{"compound": "Cu5V2O9", "space_group": "P-6m2", "method": "r2SCAN+U", "gain of the lowest order found, collinear or not, over the try's own [meV per magnetic atom]": 0.0, "gain of a non-collinear order with the crystal held [meV per magnetic atom]": 1.3, "gain of a non-collinear order over the lowest collinear one [meV per magnetic atom]": 0.0, "gain of a non-coplanar order over the lowest flat or collinear one [meV per magnetic atom]": 0.0, "lead of the lowest order, collinear or not, over parallel spins [meV per magnetic atom]": 23, "magnetisation with spins free to turn [T]": 0.00}
{"compound": "KCuCl3", "space_group": "P42/mbc", "method": "r2SCAN+U", "largest altermagnetic splitting [eV]": 0.08, "mean altermagnetic splitting [eV]": 0.010, "lead of the best altermagnetic order over the best other [meV per magnetic atom]": 0.0}
{"compound": "Y2ScZrO5N", "space_group": "P-6m2", "method": "AFQMC on cohesion (against r2SCAN)", "correction by AFQMC to the cohesive energy [eV per atom]": -0.01}
{"compound": "NiCoSnO5", "space_group": "P-1", "method": "r2SCAN+U+rVV10", "calculated least direct gap [eV]": 0.52}
{"compound": "Mg2CrBi", "space_group": "Cmmm", "method": "r2SCAN+rVV10", "volume [Å³ per atom]": 22}
{"compound": "HfMnZn2", "space_group": "I4/mmm", "method": "DFT (r2SCAN)", "density [g/cm³]": 9.53, "energy above competing phases [meV/atom]": 145, "cohesive energy [eV/atom]": 3.22, "states at Fermi level [per eV per atom]": 0.54}
{"compound": "MgNi2Pd9Te2", "space_group": "C2/m", "method": "DFT (r2SCAN)", "density [g/cm³]": 9.94, "energy above competing phases [meV/atom]": 55, "cohesive energy [eV/atom]": 4.01, "states at Fermi level [per eV per atom]": 0.54}
{"compound": "ZnCo3MnFe6GeO16", "space_group": "Cm", "method": "r2SCAN+U", "density [g/cm³]": 5.27, "energy above competing phases [meV/atom]": 42}
{"compound": "Al2W3N6", "space_group": "Cm", "method": "DFT (r2SCAN)", "formation energy [eV per atom]": -0.9}
{"compound": "cupric oxide", "space_group": "P42/mmc", "method": "hybrid DFT (HSE06)", "calculated band gap [eV]": 2.7}
{"compound": "Cu5O4", "space_group": "C2/m", "method": "r2SCAN+U", "volume [Å³ per atom]": 11}
{"compound": "Tb3V", "space_group": "P4/mmm", "method": "DFT (r2SCAN)", "remark": "4f moments left out", "largest atomic moment [μB]": 3.18, "magnetisation [T]": 0.00, "size of the spin polarisation at Fermi level [%]": 0.00, "lead of parallel spins over the best other order [meV per magnetic atom]": -49}
{"compound": "CaIrO4", "space_group": "C2/c", "method": "DFT (r2SCAN)", "shear modulus [GPa]": 69, "Young's modulus [GPa]": 173}
{"compound": "iron orthotitanate", "space_group": "C2/m", "method": "hybrid DFT (HSE06)", "remark": "the magnetic order is undecided", "largest atomic moment [μB]": 3.49, "magnetisation [T]": 1.21, "lead of parallel spins over the best other order [meV per magnetic atom]": 0.0, "lab value": "Fe2TiO4 (phase not stated): ordered moment = 4.2 μB (for Fe, 4.2 K); Fe2TiO4 (spinel, Fd-3m): saturation moment per atom = 0.0514 μB"}
{"compound": "HoRuB2", "space_group": "Pnma", "method": "DFT (r2SCAN)", "bulk modulus [GPa]": 198}
{"compound": "Ni3Mo2N4", "space_group": "R-3m", "method": "DFT (r2SCAN)", "density [g/cm³]": 8.12, "energy above competing phases [meV/atom]": 119, "cohesive energy [eV/atom]": 5.10, "states at Fermi level [per eV per atom]": 0.13}
{"compound": "β-silicon carbide", "method": "DFT (r2SCAN)", "density [g/cm³]": 3.22, "energy above competing phases [meV/atom]": -299, "cohesive energy [eV/atom]": 6.44, "lab value": "density = 3.21 g/cm³ (3C), cohesive energy = 1185 kJ/mol (zinc blende)"}
{"compound": "BaSnNbN3", "space_group": "I4mm", "method": "DFT (r2SCAN)", "volume [Å³ per atom]": 20}
{"compound": "Cr2Co4P3", "space_group": "Pnma", "method": "DFT (r2SCAN)", "shear modulus [GPa]": 113, "Young's modulus [GPa]": 283}
{"compound": "Fe2Co2B", "space_group": "Cmcm", "method": "DFT (r2SCAN)", "magnetic moment [μB per atom]": 1.8}
{"compound": "B3N3I2", "space_group": "C2", "method": "hybrid DFT (HSE06)", "calculated least direct gap [eV]": 1.91}
{"compound": "TiWSn2", "space_group": "P3m1", "method": "DFT (r2SCAN)", "volume [Å³ per atom]": 24}
{"compound": "BiRuF7", "space_group": "P21/c", "method": "r2SCAN+rVV10", "volume [Å³ per atom]": 15}
{"compound": "Sn2VO3(BO3)", "space_group": "Pc", "method": "r2SCAN+rVV10", "formation energy [eV per atom]": -2.2}